First-principles data

When In$_2$NpCl$_6$ (space group #136) is calculated with r²SCAN+U, the electric field gradient V$_{zz}$ at In is -1.21 ×10²¹ V/m², the indium electric field gradient (EFG) asymmetry parameter is 0.16, the In NQCC (absolute value) is 22.6 MHz and the highest-frequency In NQR line is 3.75 MHz. When ZrV$_4$B$_2$ (space group #65) is calculated with DFT-r2SCAN, the electric field gradient V$_{zz}$ at Zr is -2.59 ×10²¹ V/m², the zirconium electric field gradient (EFG) asymmetry parameter is 0.17, the Zr NQCC (absolute value) is 11.0 MHz, the highest-frequency Zr NQR line is 3.29 MHz, the electric field gradient V$_{zz}$ at B is -0.50 ×10²¹ V/m² and the boron electric field gradient (EFG) asymmetry parameter is 0.05. We ran DFT-r2SCAN on LiGe (space group I41/a) and found that its electric field gradient V$_{zz}$ at Li is -0.06 ×10²¹ V/m², its lithium electric field gradient (EFG) asymmetry parameter is 0.46, its Li NQCC (absolute value) is 0.055 MHz, its highest-frequency Li NQR line is 0.028 MHz, its electric field gradient V$_{zz}$ at Ge is -10.3 ×10²¹ V/m² and its germanium electric field gradient (EFG) asymmetry parameter is 0.12. We ran DFT-r2SCAN on Pr3ReO8 (space group P21/c) and found that its electric field gradient V$_{zz}$ at Re is 11.0 ×10²¹ V/m², its rhenium electric field gradient (EFG) asymmetry parameter is 0.28, its Re NQCC (absolute value) is 518 MHz and its highest-frequency Re NQR line is 153 MHz. We ran DFT-r2SCAN on SrScMg2 (space group P4/mmm) and found that its electric field gradient V$_{zz}$ at Sr is -4.21 ×10²¹ V/m², its strontium electric field gradient (EFG) asymmetry parameter is 0.00, its Sr NQCC (absolute value) is 31.0 MHz, its highest-frequency Sr NQR line is 5.17 MHz, its electric field gradient V$_{zz}$ at Sc is 2.39 ×10²¹ V/m² and its scandium electric field gradient (EFG) asymmetry parameter is 0.00. We ran r²SCAN+rVV10 on Tl$_4$ScCl$_7$ (space group #12) and found that its electric field gradient V$_{zz}$ at Sc is 3.42 ×10²¹ V/m², its scandium electric field gradient (EFG) asymmetry parameter is 0.26, its Sc NQCC (absolute value) is 18.2 MHz and its highest-frequency Sc NQR line is 3.88 MHz. We ran DFT-r2SCAN on Mg$_2$AuGe (space group #123) and found that its electric field gradient V$_{zz}$ at Mg is 0.13 ×10²¹ V/m², its magnesium electric field gradient (EFG) asymmetry parameter is 0.00, its Mg NQCC (absolute value) is 0.634 MHz, its highest-frequency Mg NQR line is 0.190 MHz, its electric field gradient V$_{zz}$ at Ge is -4.09 ×10²¹ V/m² and its germanium electric field gradient (EFG) asymmetry parameter is 0.00. We ran DFT-r2SCAN on NiRh$_4$CuIn$_2$ (space group #123) and found that its electric field gradient V$_{zz}$ at Ni is 1.68 ×10²¹ V/m², its nickel electric field gradient (EFG) asymmetry parameter is 0.00, its Ni NQCC (absolute value) is 6.60 MHz, its highest-frequency Ni NQR line is 3.30 MHz, its electric field gradient V$_{zz}$ at Rh is 1.91 ×10²¹ V/m² and its rhodium electric field gradient (EFG) asymmetry parameter is 0.84. When YPd$_5$P$_2$ (space group #71) is calculated with DFT-r2SCAN, the electric field gradient V$_{zz}$ at Y is -2.52 ×10²¹ V/m², the yttrium electric field gradient (EFG) asymmetry parameter is 0.92, the electric field gradient V$_{zz}$ at P is 2.77 ×10²¹ V/m² and the phosphorus electric field gradient (EFG) asymmetry parameter is 0.46. When Pb2AcPaS6 (space group R3) is calculated with r²SCAN+rVV10, the electric field gradient V$_{zz}$ at Ac is 12.8 ×10²¹ V/m², the actinium electric field gradient (EFG) asymmetry parameter is 0.00, the electric field gradient V$_{zz}$ at Pa is 5.01 ×10²¹ V/m² and the protactinium electric field gradient (EFG) asymmetry parameter is 0.00. We ran DFT-r2SCAN on Cu$_8$Zn$_2$Si (space group #12) and found that its electric field gradient V$_{zz}$ at Zn is -0.63 ×10²¹ V/m², its zinc electric field gradient (EFG) asymmetry parameter is 0.40, its Zn NQCC (absolute value) is 1.85 MHz, its highest-frequency Zn NQR line is 0.540 MHz, its electric field gradient V$_{zz}$ at Si is 0.40 ×10²¹ V/m² and its silicon electric field gradient (EFG) asymmetry parameter is 0.44. We ran DFT-r2SCAN on Nb$_3$WB$_4$ (space group #6) and found that its electric field gradient V$_{zz}$ at W is -3.13 ×10²¹ V/m² and its tungsten electric field gradient (EFG) asymmetry parameter is 0.16.